Simulation summary

According to DFT (PBEsol), the band of the Mo-O stretch of O bonded to Mo and Si (mixed with the Si-O stretch of O bonded to Mo and Si; bend of OH bonded to Si; one mode per cell) at the reacting site before the step O-MoCl4* + BEt3 → O-MoEtCl3* + BEt2Cl (earlier: MoCl5 binds at O-H and loses Cl as HCl) on OH-terminated α-cristobalite SiO₂(101) with 4.9 single Si-OH groups per nm² (cell covering 1.6 square nanometres) has a d_avg of the bonds involved in the stretching mode of 1.792 Å.